{"compound": "reaction C6H6* → CHCHCHCHCHCH* on Mo(110)", "method": "rev-vdW-DF2", "remark": "not checked against measurements", "reaction energy with each species adsorbed separately [eV]": -0.18}
{"compound": "the reaction ZnCl* → Zn* + Cl* on Ir(111)", "method": "RPBE//rev-vdW-DF2", "remark": "this method puts whole depositions too far uphill", "reaction energy with each species adsorbed separately [eV]": 0.70}
{"compound": "clean Ru(0001)", "system": "reaction Ru(EtCp)(dmpd) → C14H19Ru* + H* (by C-H scission; Ru(EtCp)(dmpd) = (2,4-dimethylpentadienyl)(ethylcyclopentadienyl)ruthenium) at a full inhibitor layer of 3-hexyne (bound by hexyne → C6H9* + ½ H2; 3.2 per nm²), supercell area of 1.57 nm²", "method": "rev-vdW-DF2//r²SCAN+rVV10", "remark": "not checked against measurements; a product has no bond to the surface, and might desorb", "ΔE_rxn (separated reactants → adsorbed products) [eV]": 0.77}
{"compound": "cyclo[CCCH2CH2CCHCH2CH]* + * → cyclo[CCCH2CH2CCCH2CH]* + H* over Rh(211)", "method": "optB88-vdW//rev-vdW-DF2", "remark": "not checked against measurements", "reaction energy with each species adsorbed separately [eV]": -0.57}
{"compound": "a-SiO2 slab with 4.1 surface OH per nm²", "system": "reaction [C6H4N3]* + Hf(NMe2)4 → NMe2* + [C6H4N3]Hf(NMe2)3 (Hf(NMe2)4 = tetrakis(dimethylamido)hafnium) at a full inhibitor layer of benzotriazole (bound by benzotriazole + OH* → C6H4N3* + H2O; 2.1 per nm²), less one molecule per cell,, supercell area of 1.45 nm²", "method": "optB88-vdW//r²SCAN+rVV10", "remark": "not checked against measurements; one patch of a glass that a learned potential made; the reference layer relaxed to a lower form; the slab has a lower form", "ΔE_rxn (separated reactants → adsorbed products) [eV]": -1.92, "ΔE, separated reactants → separated products [eV]": -0.21}
{"compound": "WOCl4(ads) → WCl4(ads) + O(ads) on the W(110) surface", "method": "optB88-vdW//rev-vdW-DF2", "remark": "this method puts whole depositions too far uphill", "reaction energy with each species adsorbed separately [eV]": -1.04}
{"compound": "NH2/NH-terminated amorphous Si3N4 (4.3 NH2/nm², 4.3 NH/nm²)", "system": "reaction N-H* + Hf(MeCp)2Me(OMe) → N-Hf(MeCp)2Me* + MeOH (Hf(MeCp)2Me(OMe) = methoxo(methyl)bis(methylcyclopentadienyl)hafnium) at a full inhibitor layer of acetylacetone (enol) (bound by Hacac + NH2* → C5H7O2* + NH3; 3.4 per nm²), less one molecule per cell,, supercell area of 1.16 nm²", "method": "optB88-vdW//r²SCAN+rVV10", "remark": "not checked against measurements; a spectator ligand has slipped on or left its metal; its edge-sharing tetrahedra may be unusually reactive; one patch of a glass that a learned potential made; the slab has a lower form", "ΔE_rxn (separated reactants → adsorbed products) [eV]": 1.97}
{"compound": "clean Cu(111)", "system": "reaction BuSH → SH* + C4H9* (BuSH = butanethiol), supercell area of 0.88 nm²", "method": "RPBE//r²SCAN+rVV10", "remark": "not checked against measurements", "ΔE, separated reactants → adsorbed products, annealed surface [eV]": 0.67}
{"compound": "the reaction WI2* → WI* + I* on Si-terminated tetragonal WSi2(112)", "method": "rev-vdW-DF2", "remark": "this method puts whole depositions too far uphill", "reaction energy with each species adsorbed separately [eV]": -0.07}
{"compound": "clean TiSi2(001) with the C54 structure", "system": "reaction Hf(NMe2)4 → C8H23HfN4* + H* (by C-H scission; Hf(NMe2)4 = tetrakis(dimethylamido)hafnium) at a full inhibitor layer of trimethoxy(propyl)silane (bound by Si(nPr)(OMe)3 → SiC5H13O2* + CH3O*; 1.3 per nm²), supercell area of 1.57 nm²", "method": "r²SCAN+rVV10", "remark": "not checked against measurements; the slab has a lower form", "ΔE_rxn (separated reactants → adsorbed products) [eV]": -0.01}